Computed values

| formula | space group | method | result |
|---|---|---|---|
| Y11Ni4In9 | Cmmm, orthorhombic | r2SCAN | electrons per atom (filled shells, In 5p) 2.3; band centre from the Fermi level (filled shells, In 5p) -2.22 eV |
| YNi2Zn | P63/mmc, hexagonal | r2SCAN | electrons per atom (filled shells, Y 4d) 2.3; band centre from the Fermi level (filled shells, Y 4d) -2.36 eV; electrons per atom (filled shells, Ni 3d) 9.0; band centre from the Fermi level (filled shells, Ni 3d) -1.71 eV; electrons per atom (filled shells, Zn 3d) 9.9; band centre from the Fermi level (filled shells, Zn 3d) -7.28 eV |
| Mg3NiRh2In3 | P-62m, hexagonal | r2SCAN | electrons per atom (filled shells, In 5p) 2.6; band centre from the Fermi level (filled shells, In 5p) -3.29 eV |
| Mg2RhIn | I-4m2 | r2SCAN | electrons per atom (filled shells, Rh 4d) 8.8; band centre from the Fermi level (filled shells, Rh 4d) -2.07 eV; electrons per atom (filled shells, In 5s) 1.4; band centre from the Fermi level (filled shells, In 5s) -6.32 eV; electrons per atom (filled shells, In 5p) 3.1; band centre from the Fermi level (filled shells, In 5p) -2.94 eV |